Simulation summary

(21-4)-oriented Nb2Ga2GeSi surface (No. 6) | r²SCAN | surface energy 1.7 J/m²
ScMnCo (Imma), (031) surface | r²SCAN | surface energy 1.9 J/m²
(001)-oriented TiPt2Cd surface (No. 59) | r²SCAN | surface energy 1.3 J/m²
(01-1)-oriented α-Gd2Si2O7 surface | r²SCAN | surface energy 1.2 J/m²
Ba12H5F19 (P-42m), (112) surface | r²SCAN | surface energy 0.4 J/m²
(0001)-oriented ThCo surface (No. 166) | r2SCAN+rVV10 | surface energy 0.9 J/m²
(20-1)-oriented GdIn7Se19S surface (No. 4) | r²SCAN | surface energy 0.0 J/m²
(10-11)-oriented Ni15OsIr2Zn2 surface (No. 166) | r²SCAN | surface energy 2.3 J/m²
(11-20)-oriented Ba9Pd6O2 surface (No. 189) | r²SCAN | surface energy 0.4 J/m²
(320)-oriented Be2TeSe surface (No. 33) | r2SCAN+rVV10 | surface energy 0.6 J/m²
(001)-oriented KPtGa6 surface (No. 123) | r2SCAN+rVV10 | surface energy 0.9 J/m²
(001)-oriented Er4WN4 surface (No. 129) | r²SCAN | surface energy 1.2 J/m²
(10-10)-oriented Zr2Nb2Mn3Fe3Si2 surface (No. 187) | r²SCAN | surface energy 2.3 J/m²
(0001)-oriented Nb5NiGe3 surface (No. 193) | r²SCAN | surface energy 2.0 J/m²
(10-14)-oriented GaAl(BO3)2 surface (No. 148) | r²SCAN | surface energy 1.0 J/m²
(11-21)-oriented Al2Se3 surface (No. 169) | r²SCAN (remark: perhaps lowered by a distortion) | surface energy 0.5 J/m²
(100)-oriented Pd16B3 surface (No. 15) | r²SCAN | surface energy 1.7 J/m²
(11-20)-oriented OsSeS surface (No. 146) | r²SCAN | surface energy 1.6 J/m²
In3BO6 (Pnma), (101) surface | r²SCAN | surface energy 1.1 J/m²
(103)-oriented LaTi3NbN5 surface (No. 59) | r²SCAN | surface energy 1.2 J/m²
(20-21)-oriented Sr3Ga3Ge2TaO14 surface (No. 150) | r²SCAN | surface energy 1.2 J/m²
(100)-oriented Cu2HgSiO4 surface (No. 31) | r²SCAN | surface energy 0.5 J/m²
(100)-oriented half-Heusler TaFeSb surface, nonmagnetic calculation | r²SCAN | surface energy 2.6 J/m²
(0001)-oriented Hf10TlGa3C6Bi surface (No. 156) | r²SCAN | surface energy 0.1 J/m²
CaAgPO4 (Cmcm), (111) surface | r²SCAN (remark: may be polar) | surface energy 1.1 J/m²
In2GaTe3 (P-3m1), (0001) surface | r2SCAN+rVV10 | surface energy 0.1 J/m²
(10-11)-oriented Zr2Mo3C5 surface (No. 194) | r²SCAN | surface energy 2.7 J/m²
(1-11)-oriented TlBi15O8F32 surface (No. 1) | r2SCAN+rVV10 | surface energy 0.5 J/m²
Ni20InSn2B6 (Fm-3m), (110) surface, no spin | r²SCAN | surface energy 2.2 J/m²
(100)-oriented Pb19SnO20 surface (No. 75) | r²SCAN (remark: perhaps lowered by a distortion) | surface energy 0.5 J/m²
GdY17Ga6O36 (Cm), (001) surface | r²SCAN | surface energy 1.4 J/m²
Bi6SeO12 (R-3), (21-34) surface | r²SCAN | surface energy 0.4 J/m²